{"compound": "slab model of the monoclinic ZrO2 (-111) surface (P21/c, free-standing, 3 cation layers)", "system": "zero adsorbate coverage", "method": "r²SCAN+rVV10", "remark": "not checked against measurements", "surface excess stress parallel to the cell edge of length 6.76 Å (positive values indicate tension) [N/m]": 3.63, "transverse surface stress (90° to the 6.76 Å cell axis, tensile > 0) [N/m]": 2.14, "magnitude of the surface stress f_xy (x along the 6.76 Å cell edge) [N/m]": 0.14}